Computed values

Within r²SCAN+rVV10, the (001) face of Sr3Ca4 [I4/mmm] (slab thickness = 15.1 Å) is found to have a near-Fermi-level density of states (DOS, window half-width ≈ 0.2 eV) of 1.555 states/eV per atom.
Within r2SCAN, an iridium atom occupying a platinum lattice site (IrPt) (next to 3 Pt and 3 Te) in mitrofanovite Pt3Te4 (dopant: Ir, 8.33%) (remark: doubtful) is found to have a cell parameter along the c axis of 36.96 Å.
Within PBEsol, Mn5Ni [P-62m] is found to have a lattice parameter a of 4.264 Å, a cell parameter along the c axis of 3.911 Å, a density of 8.989 g/cm³, a mean nearest-neighbour (NN) spacing of 2.417 Å and a minimum nearest-neighbour distance of 2.416 Å.
antiperovskite Ni3InN was studied in LDA, where its near-Fermi-level density of states (DOS, window half-width ≈ 0.4 eV) equals 0.489 states/eV per atom.
An antimony atom occupying a bismuth lattice site (SbBi) (8-fold site) in CaCuBi2 [P4/nmm] (1/16 substitution) was studied in HSE06 (remark: doubtful), where its near-Fermi-level density of states (DOS, window half-width ≈ 0.4 eV) equals 0.379 states/eV per atom.
Within PBEsol, the (11-20) face of Co3Cu [R-3m] (slab thickness = 3.7 Å) (remark: doubtful) is found to have a DOS spin polarization near EF of -73.26 %.
Within rev-vdW-DF2, HfSn2PtSe8 [Cm] is found to have a calculated minimum direct energy gap of 0.603 eV.
The (100) face of ordered Ga0.2Al0.8As0.6Sb0.4 [I-4m2] (slab thickness = 8.3 Å) was studied in HSE06, where its calculated minimum direct energy gap equals 1.718 eV.
Within MACE-MPA-0 (machine-learned potential), Au2PdSn [I-4m2] (remark: without LO-TO splitting) is found to have a highest Γ-point phonon frequency of 125 cm⁻¹.
A titanium atom occupying an indium lattice site (TiIn) in ordered In0.2Al0.8P0.4As0.6 [I-4m2] (1/5 substitution) was studied in PBEsol, where its energy of substitution equals 0.10 eV.
A strontium atom occupying an indium lattice site (SrIn) in AgInSe2 [R-3m] (1/7 substitution) was studied in PBEsol, where its near-Fermi-level density of states (DOS, window half-width ≈ 0.4 eV) equals 0.380 states/eV per atom.
Within SCAN, an iron atom occupying a silicon lattice site (FeSi) in Si2CN4 [Pc] (1/8 substitution) (remark: doubtful: it includes the strain energy of another functional's geometry) is found to have an energy of substitution of 4.98 eV.